Computed values

crystal & symmetry & case & theory & remark & result \\
\hline
Ti2VO4 (titanium vanadium oxide) & Fdd2, orthorhombic & - & PBEsol & - & magnetic moment per atom 0.14 μB per atom \\
Zr-Nb-Mn compound ZrNbMn4 & P-3m1, trigonal & - & r2SCAN & - & V/N 16.3 Å3/atom \\
GaInBAs3 & Imm2, orthorhombic & Sn substituting for In (Sn_In), sublattice concentration 1/5 & r2SCAN+rVV10 & - & computed largest gap near EF 0.220 eV; computed highest occupied to lowest unoccupied eigenvalue gap 0.000 eV \\
HfWTi2O8 (hafnium tungsten titanium oxide) & C2/m, monoclinic & neutral interstitial Li (Li_i), relative to the pure elements, supercell of 36 atoms & HSE06 & doubtful: it includes the strain energy of another functional's geometry & E_f -0.72 eV \\
In5Sn & R32 & - & PBEsol & - & bulk modulus K 45 GPa \\
moissanite-6H (carborundum) & - & Mo substituting for Si (Mo_Si) (site 1 of 3), with 4.17% molybdenum & HISS & - & computed highest occupied to lowest unoccupied eigenvalue gap 1.542 eV; cell spin magnetic moment 2 Bohr magnetons; highest spin magnetic moment among all atomic sites 1.167 Bohr magnetons \\
Al3Ga4As4Sb3 & P1, triclinic & Ge substituting for As (Ge_As) (site 3 of 4), sublattice concentration 1/8 & HSE06 & - & computed largest gap near EF 1.001 eV; computed highest occupied to lowest unoccupied eigenvalue gap 0.000 eV \\
Ta-Ru-Co compound Ta2RuCo5 & Cmmm, orthorhombic & - & PBEsol & - & V/N 12.1 Å3/atom \\